Computed values

crystal & space group & functional & volume of the MLFF-optimized structure without DFT optimization [Å3/atom] & ΔE$_{f}$ with both energy and relaxation from an ML potential instead of DFT [eV per atom] & energy relative to competing phases from a machine-learning potential, on a geometry optimized with the potential but not with DFT [meV per atom] \\
\hline
Pb$_{3}$CO$_{5}$ & Pnma, no. 62 & a learned potential, on a structure that the potential relaxed and DFT didn't & 16.30 & -1.265 & 71 \\
Ba$_{3}$ZnF$_{4}$ & P4/mmm, no. 123 & a learned potential, on a structure that the potential relaxed and DFT didn't & 24.22 & -3.103 & 93 \\
Sr$_{2}$In & I4/mmm, no. 139 & a learned potential, on a structure that the potential relaxed and DFT didn't & 39.30 & -0.324 & 35 \\
Li2PdP & F-43m & a learned potential, on a structure that the potential relaxed and DFT didn't & 12.42 & -0.666 & 66 \\
PdBi$_{6}$I$_{2}$ & P$\bar{6}$2m, no. 189 & a learned potential, on a structure that the potential relaxed and DFT didn't & 32.52 & -0.063 & 144 \\
YTe2I & Cmcm & a learned potential, on a structure that the potential relaxed and DFT didn't & 31.18 & -1.035 & 239 \\
TaNI2 & Imm2 & a learned potential, on a structure that the potential relaxed and DFT didn't & 27.48 & -0.356 & 383 \\
KCd3As & I4/mmm & a learned potential, on a structure that the potential relaxed and DFT didn't & 24.52 & -0.212 & 91 \\
AlTi$_{4}$N$_{3}$H$_{2}$ & R$\bar{3}$m, no. 166 & a learned potential, on a structure that the potential relaxed and DFT didn't & 9.51 & -1.151 & 126 \\
Li2Pt4Be3B & Amm2 & a learned potential, on a structure that the potential relaxed and DFT didn't & 11.40 & -0.605 & 43 \\
Tm4Pt17Al3 & Pmmm & a learned potential, on a structure that the potential relaxed and DFT didn't & 15.78 & -0.996 & -3 \\
NaCa$_{3}$NbN$_{4}$ & P$\bar{1}$, no. 2 & a learned potential, on a structure that the potential relaxed and DFT didn't & 15.95 & -1.019 & 9 \\
Cu$_{3}$BeP$_{2}$ & P$\bar{4}$m2, no. 115 & a learned potential, on a structure that the potential relaxed and DFT didn't & 13.12 & -0.112 & 98 \\
La$_{3}$Y$_{2}$Ge$_{3}$ & P6$_{3}$/mcm, no. 193 & a learned potential, on a structure that the potential relaxed and DFT didn't & 27.59 & -0.803 & 32 \\
Hf$_{3}$Mo$_{2}$Si$_{3}$ & P6$_{3}$/mcm, no. 193 & a learned potential, on a structure that the potential relaxed and DFT didn't & 16.47 & -0.694 & 75 \\
Cs$_{2}$AuF & P2$_{1}$/m, no. 11 & a learned potential, on a structure that the potential relaxed and DFT didn't & 35.93 & -1.460 & 70 \\